With ωB97M-V/SMD//B3LYP-D4, we obtain for the aqueous cleavage of the Si-N bond of SiH2(NH2)-NHSiH3 (a cluster model of hydrogen-rich nitride or polysilazane) by water (helped by H3PO4) (3 further explicit waters, etchant at 1 mol/L, associative path) (remark: this method missed its lab check; the change with temperature is unreliable; probably overstates the barrier, as another protonated group would leave first; ωB97M-V's Si-N barriers are far below those from measured etch rates) a Gibbs free energy barrier at 80 °C (largest rise from the reactants or any preceding minimum) of 35.3 kJ/mol, a common logarithm of the transition-state theory (TST) rate per bond per second in 1 molar etchant at 80 °C of 7.6, a Gibbs free energy barrier at 160 °C (largest rise from the reactants or any preceding minimum) of 36.7 kJ/mol and a common logarithm of the transition-state theory (TST) rate per bond per second in 1 molar etchant at 160 °C of 8.5.
Calculations on the oxidation of the Ge–Si bond in the SiGe cluster model Ge(SiH3)2F-SiH3 by HO2⁻ in water (stepwise oxidative pathway, 1 M etchant, 3 added explicit waters) with ωB97M-V/SMD//B3LYP-D4 (remark: this method missed its lab check; the change with temperature is unreliable; ωB97M-V's barriers for Ge and SiGe are far above those from measured etch rates) yield an activation free energy at 80 °C (largest rise from the reactants or any earlier minimum, on or off the pathway) of 39.2 kJ/mol and a common logarithm of the transition-state theory (TST) rate per bond per second in 1 molar etchant at 80 °C of 7.1.
Calculations on Si-H bond cleavage in Si(GeH3)(SiH3)(OH)-H (SiGe cluster model) by aqueous HF (3 extra explicit H2O, [etchant] = 1 M, associative pathway) with ωB97M-V/SMD//B3LYP-D4 (remark: this method missed its lab check; the change with temperature is unreliable) yield a Gibbs free energy barrier at 80 °C (largest rise from the reactants or any preceding minimum) of 77.9 kJ/mol and a common logarithm of the transition-state theory (TST) rate per bond per second in 1 molar etchant at 80 °C of 1.3.
With ωB97M-V/SMD//B3LYP-D4, we obtain for the scission of the germanium–oxygen bond in Ge(OH)3-OSiH3 (a molecular model for the oxide of SiGe) by H3PO4 in water (3 extra explicit H2O, [etchant] = 1 M, associative pathway) (remark: this method missed its lab check; the change with temperature is unreliable) a Gibbs free energy barrier at 80 °C (largest rise from the reactants or any preceding minimum) of 52.4 kJ/mol, a common logarithm of the transition-state theory (TST) rate per bond per second in 1 molar etchant at 80 °C of 5.1, a Gibbs free energy barrier at 160 °C (largest rise from the reactants or any preceding minimum) of 71.8 kJ/mol and a common logarithm of the transition-state theory (TST) rate per bond per second in 1 molar etchant at 160 °C of 4.3.